At the HISS level, oxygen interstitial near the heterointerface of an amorphous HfO2 film on amorphous InGaZn4O7 (2.4 Å into the amorphous HfO2 from interface 1, bonded to 3 Hf + 1 O at charge +2, bonded to 4 Hf at charge -2) (remark: one site in one model; a metastable level in HSE06; includes a wider rearrangement of the stack; the defect moves or rebonds away from this site; not converged with the cell's size; the same calculation in HSE06 missed its lab check) shows a (-1/-2) charge transition level above the VBM of amorphous InGaZn4O7 of 1.77 eV.